{"compound": "HfSnS4", "space_group": "P2/m", "system": "sheet, 2 layers", "method": "DFT (LDA)", "electron affinity χ [eV]": 6.61}
{"compound": "B2 CuSc", "experiment": "band gap 0 eV (CsCl type, a metal, no gap)", "method": "revPBE", "calculated band gap [eV]": 0.00}
{"compound": "B2 RuTi", "space_group": "Pm-3m", "system": "Sc_Ti center, substitution level 1/16", "method": "DFT-PBE", "N(E) within ~0.4 eV of E_F [states/eV per atom]": 0.282}
{"compound": "In6Se5S", "space_group": "Cm", "method": "MACE-MPA-0+D3(BJ) (machine-learned potential)", "formation energy from the elements [eV/atom]": -0.52}
{"compound": "Ge", "space_group": "Cmcm", "system": "(001) surface, 13.2 Å film, hydrogen-capped", "method": "DFT-PBE", "remark": "doubtful: the k-points may have missed a band edge, or a crossing of bands", "electron affinity χ [eV]": 3.56}
{"compound": "GeSi5", "space_group": "C2/m", "system": "neutral V_Ge center, 36-atom supercell", "method": "DFT (LDA)", "calculated highest occupied to lowest unoccupied eigenvalue gap [eV]": 0.000}
{"compound": "epsilon-GaSe", "system": "nanosheet, 4 monolayers", "method": "GLLB-SC", "m_e* [m_0]": 0.15}
{"compound": "ilmenite-type MgSnO3", "space_group": "R-3", "system": "(0001) surface, 18.8 Å film", "method": "HSE06@PBE", "ionization energy [eV]": 7.45}
{"compound": "C15 Mn2Zr", "space_group": "Fd-3m", "system": "neutral Mn_Zr center, 24-atom supercell", "method": "DFT-PBEsol", "average outward displacement of the defect's nearest neighbors [Å]": -0.047, "greatest distance moved by any host atom [Å]": 0.082}
{"compound": "Al4Ga3P7", "space_group": "R3m", "method": "DFT-PBE", "calculated widest gap in the density of states around E_F [eV]": 1.576, "calculated highest occupied to lowest unoccupied eigenvalue gap [eV]": 1.576}
{"compound": "PbCdTe2", "space_group": "R-3m", "method": "RPBE", "remark": "doubtful: it includes the strain energy of another functional's geometry", "formation energy from the elements [eV/atom]": -0.36}
{"compound": "TiSi3O8", "space_group": "Immm", "method": "DFT-PBEsol", "hole eff. mass (directional harmonic avg.) [m_0]": 1.436}
{"compound": "Ga5InAl2As8", "space_group": "Cm", "method": "DFT (LDA)", "m_e* [m_0]": 0.04}
{"compound": "Cu2STe", "space_group": "P4mm", "method": "PBEsol+D3(BJ)", "N(E) within ~0.4 eV of E_F [states/eV per atom]": 0.501}
{"compound": "AlIn3O6", "space_group": "Cm", "method": "DFT-PBEsol", "m_e* [m_0]": 0.23}
{"compound": "Sn2SiGeO8", "space_group": "Pmmm", "method": "DFT (LDA)", "remark": "doubtful: it includes the strain energy of another functional's geometry", "ΔE_mix vs. Pmmm SnGeO4 and Pmmm SnSiO4 [meV atom⁻¹]": -2.850}
{"compound": "vacancy-ordered double perovskite SnCs2Cl6", "space_group": "Fm-3m", "experiment": "band gap 3.9 eV (vacancy-ordered double perovskite)", "method": "HSE06@PBE", "calculated widest gap in the density of states around E_F [eV]": 3.977, "calculated highest occupied to lowest unoccupied eigenvalue gap [eV]": 3.977}
{"compound": "Ru2N", "space_group": "R-3m", "system": "(11-20) facet, 4.1 Å thin film", "method": "DFT-r2SCAN", "N(E) within ~0.2 eV of E_F [states/eV per atom]": 0.997}
{"compound": "Ni2PdPtSi3Ge", "space_group": "Pm", "method": "SCAN", "N(E) within ~0.4 eV of E_F [states/eV per atom]": 0.257}
{"compound": "SnTiS4", "space_group": "I-4", "system": "neutral V_Sn center, relative to the pure elements, supercell of 30 atoms", "method": "PET-MAD-S 1.6 (machine-learned potential)", "formation energy E_f [eV]": 2.95}
{"compound": "AgAu3Pd2", "space_group": "C2/m", "method": "DFT-PBEsol", "volume [Å³ per atom]": 16.0}
{"compound": "GeTe", "system": "nanosheet", "method": "DFT-HSE06", "calculated band gap [eV]": 1.27}
{"compound": "CuPt-type GaInP2", "method": "PW91", "remark": "doubtful: it includes the strain energy of another functional's geometry", "formation energy from the elements [eV/atom]": -0.30}
{"compound": "Al6NbTi", "space_group": "Cmmm", "method": "DFT-PBE", "N(E) within ~0.4 eV of E_F [states/eV per atom]": 0.323}
{"compound": "AlLiH4", "space_group": "P-43m", "system": "(110) facet, 8.5 Å thin film", "method": "AM05", "electron affinity χ [eV]": 2.80}
{"compound": "TiSb2", "space_group": "I4/mcm", "system": "(101) surface, 4.3 Å film", "method": "DFT (LDA)", "WF [eV]": 4.59}
{"compound": "Ru3Fe", "space_group": "P6_3/mmc", "system": "(0001) facet, 4.2 Å thin film", "method": "DFT-PBEsol", "remark": "doubtful", "surface energy [J/m²]": 2.93}
{"compound": "KSbS2", "space_group": "C2/c", "system": "(001) surface, 5.8 Å film", "method": "LAK", "electron affinity χ [eV]": 3.21}
{"compound": "InAl3N4", "space_group": "Pm-3m", "method": "DFT-HSE06", "calculated widest gap in the density of states around E_F [eV]": 3.084, "calculated highest occupied to lowest unoccupied eigenvalue gap [eV]": 3.084}
{"compound": "L12 Ni3Fe", "space_group": "Pm-3m", "system": "(111) facet, 6.0 Å thin film", "method": "SevenNet-l3i5 (machine-learned potential)", "surface energy [J/m²]": 2.12}
{"compound": "SrTe", "system": "thin film exposing the (001) face, ~13 Å thick, outermost Sr replaced by Sn", "method": "LAK", "ionization energy [eV]": 4.71}
{"compound": "BiSbSeTe2", "space_group": "R3m", "method": "DFT (LDA)", "remark": "without LO-TO splitting", "highest-frequency Γ mode without LO–TO splitting [cm⁻¹]": 164}